DFT results

crystal & case & method & result \\
\hline
gaseous POF2 & name: difluorooxophosphorus & ωB97X-D3(BJ) & P–O distance 1.461 angstrom; distance between the central P atom and a coordinating F atom 1.563 angstrom; angle subtended at P by two F atoms 99 deg; fluorine–phosphorus–oxygen angle 115 deg \\
gaseous POF3 & - & PBE0-D3(BJ) & P-O bond length 1.44 angstrom; P-F bond length 1.53 angstrom \\